Computed values

cubic magnesium germanide, (111) face, 7.4 Å slab / PBEsol+D3(BJ) (remark: doubtful: it includes the strain energy of another functional's geometry) / surface energy 0.9 J/m2
Ag1 Co1 Mo6 (space group Pm-3) / HSE12s / density of states within about 0.4 eV of the Fermi level 0.535 states/eV per atom / spin polarisation near the Fermi level 4.40 % / largest spin moment on one atom 2.619 μB
Rh1 V1 (space group Cmmm), (100) face, 8.6 Å slab / r²SCAN+SOC / surface energy 3.1 J/m2
AlAsSiS, Ga substituting for Al in a sheet, 1 in 12 / HSE12s / theoretical widest gap near the Fermi level 2.510 eV / theoretical gap between filled and empty levels 2.510 eV